compound	system	theory	remark	relative energy (polar Pca2_1 film = 0) [meV per formula unit]
polar orthorhombic (Pca21) ZrO2 with Ba on 6.25% of the cation sites and compensating vacancies on 3.12% of the O sites	clamped to the polar phase's (111) plane at 0% biaxial strain, in its own lowest orientation, one quasi-random Zr30Ba2O62 cell	r2SCAN	not checked against measurements	0.0
antipolar orthorhombic (Pbca) HfO2 with Sr on 6.25% of the cation sites and compensating vacancies on 3.12% of the O sites	clamped to the polar phase's (111) plane at +2% biaxial strain, in its own lowest orientation, one quasi-random Hf30Sr2O62 cell	r2SCAN	not checked against measurements; the polar phase is strongly distorted	-9.1
La,Ta co-doped antipolar orthorhombic Pbca HfO2 with 6.25% La and 6.25% Ta on the cation sites	on a (001) polar-phase template at -2% epitaxial strain, in its own energetically favored orientation, one Hf28La2Ta2O64 quasirandom configuration	r2SCAN	not checked against measurements	-41.9
In-doped tetragonal (P42/nmc) HfO2 with In on 6.25% of cation sites and compensating vacancies on 1.56% of O sites	on a (111) polar-phase template at -2% epitaxial strain, in its own energetically favored orientation, one Hf30In2O63 quasirandom configuration	LDA	the same calculation in r2SCAN+rVV10 missed its lab check; the tetragonal cell is distorted, and is tetragonal only on average	14.5
O-deficient, Al-doped monoclinic HfO2 (P21/c), 12.5% of cation sites holding Al and 3.12% of O sites empty for charge neutrality	on a (001) polar-phase template at 0% epitaxial strain, in its own energetically favored orientation, one Hf28Al4O62 quasirandom configuration	r2SCAN	not checked against measurements; a more distorted form of the stress-free polar phase is lower	-50.4
O-deficient, Er-doped monoclinic HfO2 (P21/c), 6.25% of cation sites holding Er and 1.56% of O sites empty for charge neutrality	on a (111) polar-phase template at +2% epitaxial strain, in its own energetically favored orientation, one Hf30Er2O63 quasirandom configuration	PBEsol	not checked against measurements	-9.7
Ga-doped tetragonal (P42/nmc) ZrO2 with Ga on 6.25% of cation sites and compensating vacancies on 1.56% of O sites	on a (001) polar-phase template at +1% epitaxial strain, in its own energetically favored orientation, one Zr30Ga2O63 quasirandom configuration	LDA	the same calculation in r2SCAN+rVV10 missed its lab check	-1.8
Sc-doped tetragonal (P42/nmc) HfO2 with Sc on 12.5% of cation sites and compensating vacancies on 3.12% of O sites	on a (111) polar-phase template at +2% epitaxial strain, in its own energetically favored orientation, one Hf28Sc4O62 quasirandom configuration	LDA	the same calculation in r2SCAN+rVV10 missed its lab check; the tetragonal cell is distorted, and is tetragonal only on average	-13.9
antipolar o-ZrO2 (Pbca) with 12.5% Sc cation substitution compensated by 3.12% vacancies on the O sublattice	on a (001) polar-phase template at 0% epitaxial strain, in its own energetically favored orientation, one Zr28Sc4O62 quasirandom configuration	r2SCAN	not checked against measurements	0.5
ZrO2 in the polar orthorhombic Pca2_1 phase	pinned to the (011) surface mesh of the polar phase at +3% biaxial strain, own lowest-energy film orientation	r²SCAN+rVV10	not checked against measurements	0.0
antipolar orthorhombic (Pbca) ZrO2 with Y on 12.5% of the cation sites and compensating vacancies on 3.12% of the O sites	clamped to the polar phase's (111) plane at +2% biaxial strain, in its own lowest orientation, one quasi-random Zr28Y4O62 cell	HSE06 on r²SCAN+rVV10 geometries	not checked against measurements; the polar phase is strongly distorted; a more distorted form of the stress-free polar phase is lower	-21.0
ZrO2 in the antipolar Pbca structure with a cation-site Ti doping level of 12.5%	on a (001) polar-phase template at -2% epitaxial strain, in its own energetically favored orientation, one Zr28Ti4O64 quasirandom configuration	r2SCAN	not checked against measurements	-9.2
monoclinic P21/c HfO2 co-doped with La (6.25%) and Nb (6.25%) on the cation sublattice	on a (001) polar-phase template at +2% epitaxial strain, in its own energetically favored orientation, one Hf28La2Nb2O64 quasirandom configuration	r²SCAN+rVV10	not checked against measurements	-54.2
t-ZrO2 (space group P42/nmc) with uncompensated vacancies on 3.12% of the O sublattice	in its most stable orientation for a coherent match to the (111) plane of the polar polymorph under 0% biaxial strain, Zr32O62 supercell	r²SCAN+rVV10	this method missed its lab check	19.8
non-polar orthorhombic Hf0.5Zr0.5O2 (space group Pbcn) doped with 12.5 cat.% Ti	on a (001) polar-phase template at 0% epitaxial strain, in its own energetically favored orientation, one Hf14Zr14Ti4O64 quasirandom configuration	PBEsol	not checked against measurements	63.8
La,Ta co-doped antipolar orthorhombic Pbca ZrO2 with 6.25% La and 6.25% Ta on the cation sites	on a (001) polar-phase template at 0% epitaxial strain, in its own energetically favored orientation, one Zr28La2Ta2O64 quasirandom configuration	r²SCAN+rVV10	not checked against measurements	-13.0
O-deficient, La-doped monoclinic HfO2 (P21/c), 6.25% of cation sites holding La and 1.56% of O sites empty for charge neutrality	on a (001) polar-phase template at 0% epitaxial strain, in its own energetically favored orientation, one Hf30La2O63 quasirandom configuration	r²SCAN+rVV10	not checked against measurements	-12.6
monoclinic (P21/c) ZrO2 with Ce on 6.25% of the cation sites	clamped to the polar phase's (001) plane at +2% biaxial strain, in its own lowest orientation, one quasi-random Zr30Ce2O64 cell	HSE06 on r²SCAN+rVV10 geometries	not checked against measurements	-88.7
ZrO2 in the antipolar Pbca structure with a cation-site Sn doping level of 6.25%	on a (111) polar-phase template at +2% epitaxial strain, in its own energetically favored orientation, one Zr30Sn2O64 quasirandom configuration	r2SCAN	not checked against measurements	16.2
antipolar o-HfO2 (Pbca) with 6.25% Sc cation substitution compensated by 1.56% vacancies on the O sublattice	on a (001) polar-phase template at -1% epitaxial strain, in its own energetically favored orientation, one Hf30Sc2O63 quasirandom configuration	HSE06 on r²SCAN+rVV10 geometries	not checked against measurements	-17.5
polar orthorhombic (Pca21) Hf0.5Zr0.5O2 with Sr on 6.25% of the cation sites and compensating vacancies on 3.12% of the O sites	clamped to the polar phase's (111) plane at -2% biaxial strain, in its own lowest orientation, one quasi-random Hf15Zr15Sr2O62 cell	r²SCAN+rVV10	not checked against measurements	0.0
vacancy-compensated Mg-doped Pca2₁ ZrO2, Mg on 6.25% of cation sites and vacancies on 3.12% of O sites	on a (111) polar-phase template at 0% epitaxial strain, in its own energetically favored orientation, one Zr30Mg2O62 quasirandom configuration	r2SCAN	not checked against measurements	-1.3